With DFT-r2SCAN, we obtain for Zr<sub>3</sub>Ni<sub>4</sub>Sb<sub>2</sub>As<sub>2</sub> (space group I-42m) a hole mass (in the ab plane) of 1.1 m_e and a hole mass (along c) of 1.2 m_e.
Calculations on RhPdSi (space group F-43m) with DFT-r2SCAN yield a plasma frequency of 6.41 eV, a rms Fermi velocity of 7.63 ×10⁵ m/s and a resistivity times mean free path of 10.1 ×10⁻¹⁶ Ω m².
Calculations on Fe<sub>2</sub>CoGaN (iron cobalt gallium nitride) (space group P4/mmm) with DFT-r2SCAN yield a permittivity at 633 nm (ε1) of 5.1 and a permittivity at 633 nm (ε2) of 15.
With DFT-r2SCAN, we obtain for ScNi<sub>2</sub>RuC (scandium nickel ruthenium carbide) (space group P4/mmm) a mean Bader charge (Sc) of 1.60 e, a mean Bader charge (Ni) of -0.08 e, a mean Bader charge (Ru) of -0.36 e and a mean Bader charge (C) of -1.10 e.
With DFT-r2SCAN, we obtain for CuMgTi(PO<sub>4</sub>)<sub>3</sub> (space group R3c) a mean Bader basin volume (Cu) of 7.5 Å³, a mean Bader basin volume (Mg) of 5.1 Å³, a mean Bader basin volume (Ti) of 6.8 Å³, a mean Bader basin volume (P) of 2.8 Å³ and a mean Bader basin volume (O) of 15.2 Å³.
Calculations on Ir<sub>3</sub>Si<sub>4</sub> (iridium silicide) (space group Pnma) with DFT-r2SCAN yield an electrons per atom (filled shells, Ir 5d) of 8.1, a band centre from the Fermi level (filled shells, Ir 5d) of -4.08 eV, an electrons per atom (filled shells, Si 3p) of 2.7 and a band centre from the Fermi level (filled shells, Si 3p) of -5.25 eV.
Calculations on La<sub>2</sub>Rh<sub>4</sub>Ge<sub>3</sub>As (space group P-4m2) with DFT-r2SCAN yield a reflectance (450 nm) of 45 %, a reflectance (550 nm) of 45 %, a reflectance (633 nm) of 44 % and a reflectance (650 nm) of 46 %.
With DFT-r2SCAN, we obtain for intermetallic YMg<sub>4</sub>Ga<sub>2</sub> (space group P4<sub>2</sub>/mnm) a mean interband ε2 from 800 to 2500 nm of 39.
Calculations on intermetallic CaNiRuGa<sub>2</sub> (space group I-4m2) with DFT-r2SCAN yield an electrons per atom (filled shells, Ni 3d) of 8.9, a band centre from the Fermi level (filled shells, Ni 3d) of -1.66 eV, an electrons per atom (filled shells, Ru 4d) of 7.6, a band centre from the Fermi level (filled shells, Ru 4d) of -2.04 eV, an electrons per atom (filled shells, Ga 4s) of 1.3 and a band centre from the Fermi level (filled shells, Ga 4s) of -6.79 eV.
With DFT-r2SCAN, we obtain for Lu<sub>3</sub>Y<sub>13</sub>O<sub>24</sub> (lutetium yttrium oxide) (space group P1) a mean Bader basin volume (Lu) of 12.4 Å³, a mean Bader basin volume (Y) of 12.9 Å³ and a mean Bader basin volume (O) of 16.0 Å³.
With r2SCAN+U, we obtain for LiFeMoO<sub>4</sub>Cl (space group P2<sub>1</sub>/m) a field gradient Vzz (Mo) of -1.57 ×10²¹ V/m², a field gradient's asymmetry (Mo) of 0.18, a quadrupole coupling size (Mo) of 0.836 MHz, a highest NQR line (Mo) of 0.249 MHz, a field gradient Vzz (Cl) of 8.50 ×10²¹ V/m² and a field gradient's asymmetry (Cl) of 0.23.
Calculations on TaMoGaC (space group P-3m1) with DFT-r2SCAN yield an interband ε2 (0.5 eV) of 47, an interband ε2 (0.75 eV) of 33, an interband ε2 (1 eV) of 27, an interband ε2 (1.25 eV) of 33, an interband ε2 (1.5 eV) of 25 and an interband ε2 (2 eV) of 15.
With r2SCAN+rVV10, we obtain for Cd2ZrF8·6H2O (space group C2/c) a hole density of states mass of 12 m_e, an effective density of valence states at 300 K of 1e+21 per cm³ and a distance to the next valence band of 0.00 eV.
With DFT-r2SCAN, we obtain for FeCoAs<sub>4</sub> (iron cobalt arsenide) (space group P2/m) a shear modulus of 109 GPa, a Young's modulus of 258 GPa, a Poisson ratio of 0.18, a density of 7.49 g/cm³, a hydrostatic bulk modulus of 131 GPa and a universal anisotropy index of 0.66.
With r2SCAN+rVV10 shifted to the HSE06 gap, we obtain for Cs2(OH)Br (space group P21/m) an onset of direct absorption at 1 per μm of 5.31 eV, a computed onset above band gap of 0.32 eV, an onset of direct absorption at 10 per μm of 6.24 eV, a direct absorption at 589 nm of 0.00 per μm and an efficiency of an ideal solar cell 0.5 μm thick by direct absorption of 0.0 %.
Calculations on sodium lanthanum titanate (space group Pmn2<sub>1</sub>) with r2SCAN shifted to the HSE06 gap yield a refractive index at long wavelengths of 2.25, an electronic permittivity of 5.08, a refractive index at 589 nm of 2.34, a birefringence at long wavelengths of 0.011, a birefringence at 589 nm of 0.015 and a Abbe number of 19.